- elemental silicon-I, vacancy–lithium complex (v_Si–Li_i), charge +1, spin 1, about Cs symmetry, nucleus: Si with 4 Si at 2.36 to 2.37 Å, 3.68 Å from the atom with the most spin, mean of 2 alike: PBEsol on HSE06 geometries Voronoi spin population of the atom 0.032 electrons
- 4H-carborundum, chlorine–vacancy complex (Cl_C–v_Si), 4H polytype, charge +1, spin 1, on the hexagonal site of Si and the quasi-cubic site of C, about Cs symmetry, nucleus: C with 3 Si at 1.82 to 1.83 Å, 3.33 Å from the atom with the most spin: r2SCAN on HSE06 geometries Voronoi spin population of the atom 0.433 electrons
- Si2N2O in Cmc21, C on N's site next to a vacancy of O, charge +2, spin 1/2, about C1 symmetry, nucleus: Si with 1 O at 1.61 Å, 2 N at 1.70 to 1.75 Å and 1 C at 1.80 Å, 1.8 Å from the atom with the most spin: HSE06 Voronoi spin population of the atom 0.016 electrons, l = 0 projected spin population in the atom's PAW sphere -0.004 electrons, p-orbital spin population in the atom's PAW sphere -0.005 electrons, atomic d spin population ρ_d (PAW sphere) 0.008 electrons
- hexagonal germanium(IV) oxide, boron atom occupying a germanium lattice site, charge +1, spin 1, about C1 symmetry, nucleus: O with 1 B at 1.44 Å and 1 Ge at 1.81 Å, 2.41 Å from the atom with the most spin: r2SCAN on HSE06 geometries (remark: a lower, rearranged state exists) Voronoi spin population of the atom 0.452 electrons